When the gas-phase abstraction Ti(CH3)2Cp2 + Cl → Ti(CH2)(CH3)Cp2 + HCl is calculated with transition-state theory with Eckart tunneling on ωB97M-V//ωB97X-D3(BJ) (remark: not checked against measurements; in ωB97M-V at 300 °C it's limited by collisions, so only an upper bound; overstated, as the saddle lies below the reactants), the decadic logarithm of the reaction rate constant in cm³ per molecule per second at 100 °C in the high-pressure limit is -9.4, the decadic logarithm of the reaction rate constant in cm³ per molecule per second at 200 °C in the high-pressure limit is -9.3, the decadic logarithm of the reaction rate constant in cm³ per molecule per second at 300 °C in the high-pressure limit is -9.3 and the decadic logarithm of the reaction rate constant in cm³ per molecule per second at 400 °C in the high-pressure limit is -9.3.
When CH3CH(CH2)NCCH3 adsorbed on Co/Si-terminated CoSi2(110) is calculated with rev-vdW-DF2, the sum of net atomic Bader charges over the adsorbate is -1.22 e, the Δφ on adsorption at 1.21 nm² per adsorbate is -0.85 eV and the upper end of the adsorbate's harmonic vibrational spectrum is 3039 cm-1.
When a free-standing (111) film of 5 cation layers cut from cubic (fluorite, Fm-3m) CeO2 (with 3 HCl taken up on each face per 51 Å² cell) is calculated with r2SCAN+rVV10 (remark: not checked against measurements), the ECoN in cation layer 1 from the surface (mean of both sides) is 7.0, the ECoN in cation layer 2 from the surface (mean of both sides) is 7.9 and the ECoN in cation layer 3 from the surface (mean of both sides) is 8.0.
When MoOI3(ads) on the mixed Mo–Si termination of tetragonal MoSi2(110) is calculated with optB88-vdW//rev-vdW-DF2 (remark: the same calculation in rev-vdW-DF2 missed its lab check on binding energies), the harmonic Gibbs free energy of adsorption at 10 Pa and 200 °C is -3.80 eV, the harmonic Gibbs free energy of adsorption at 10 Pa and 300 °C is -3.48 eV and the harmonic Gibbs free energy of adsorption at 10 Pa and 400 °C is -3.16 eV.
We ran HSE06-D3(BJ)//r2SCAN+rVV10 on the reaction SiH3* → SiH* + H2(g) (elimination from an adsorbed fragment; the group's H leaves with one of its own H atoms) at the two atoms of one dimer (Si-SiH3 and Si-H) on otherwise H-terminated Si(001)-(2×1) (lateral cell area of 2.36 nm²) (remark: not checked against measurements) and found that its activation energy (largest minimum-to-saddle rise) is 2.16 eV and its reverse activation barrier, largest minimum-to-saddle rise is 0.16 eV.
We ran r2SCAN ΔSCF on an In atom (neighbours O at 2.07, 2.11, 2.21 and 2.24 Å; H at 1.75 Å; nearest metal Zn at 3.25 Å; 1.75 Å from the defect) at an O vacancy holding two H (charge 0; as two H on metals; the missing O was bonded to 4 In; nearest metals In at 2.1 Å, In at 2.3 Å, In at 2.4 Å, In at 2.8 Å and Zn at 3.7 Å) in a-In-Zn-O (cation ratio In:Zn = 2:1) (remark: not checked against measurements; a learned potential made the glass) and found that its XPS chemical shift ΔE_b of the In 3d level relative to its mean in the defect-free film is 0.06 eV.
We ran DFT-r2SCAN on the C11b MoSi2(110) / 1 atomic plane of rock-salt TiN(001) / C11b MoSi2(110) junction (layers named in order from the bottom, domain matching 6:12:6 in surface cells, strain within 2.5%, close-packed rows offset in azimuth by 3° then 3° relative to the preceding layer) (remark: this method missed its lab check; an idealized interface; a layer is distorted or partly rebuilt) and found that its work of adhesion between the lower MoSi2 and the TiN is 1.86 J m⁻².
We ran PBEsol ΔSCF on r2SCAN+rVV10 geometries on a C atom (in C2H2; bonded to H and C, and to Si of the surface) of reacted C2H2 (turned into C3H5 (with CH3 from the slab, on Si)) on SiO2(101) (α-cristobalite, OSiMe3: 2.4 nm⁻², OH: 2.4 nm⁻²) (θ = 0.61 nm⁻²) (remark: not checked against measurements; one of several forms of this termination; other products may be lower) and found that its chemical shift ΔE_b of the C 1s photoelectron line, referred to C attached to H and a second C in gas-phase C2H2 is -3.01 eV.
When an ordered monolayer of the phosphonic acid C10H6F17O3P (R-PO(OH)2 → RPO3H* + ½ H2, R = 1H,1H,2H,2H-perfluorodecyl) on bare WC(0001), ending in W (2.28 molecules/nm², 1 per cell) is calculated with optB88-vdW on rev-vdW-DF2 geometries (remark: this kind of calculation missed its lab check; such changes were mostly too negative; noisy by about 0.05 eV), the work function shift relative to the uncoated surface is -1.66 eV.
We ran HSE06 on r2SCAN geometries on Br-doped ZnTe (F-43m, 5.6×10²⁰ cm⁻³, 3.12% of Te sites substituted) (ordered doping with neutral centers, lattice parameters constrained to undoped r2SCAN+rVV10 values, excluding spin-orbit coupling) (remark: this method missed its lab check; the Fermi level is uncertain; the sampled k-points may miss some valleys) and found that its E_F − E_V is 2.893 eV and its blue shift of the absorption edge is 0.676 eV.
When RP-phase Sr5Ti4O13 co-doped with 1 La at the Sr site and 1 Sc at the Ti site per 2 f.u. (lowest-energy configuration found, zero stress, SG P1, ideal RP axes a ≤ b, single-domain, 0 K, strain held fixed) is calculated with DFT (LDA) (remark: the same calculation in r2SCAN+rVV10 missed its lab check; functionals disagree over twofold along one direction; the cell is polar, so this may be a frozen ferroelectric's response), the mean static dielectric constant ε_0 is 112, the static dielectric constant ε_0 in the a direction is 188, the b-axis static dielectric constant is 112 and the ε_c(0) is 35.0.
When the As-N pair (As_Ge–N_O) in argutite (germanium oxide) (charge +1, spin 1/2, about Cs symmetry, nucleus: O with 3 Ge at 1.87 to 1.92 Å, 2.68 Å from the atom with the most spin, mean of 2 alike) is calculated with r2SCAN on HSE06 geometries, the C_Q(¹⁷O) is 7.54 MHz and the local spin population from Voronoi analysis is 0.014 electrons.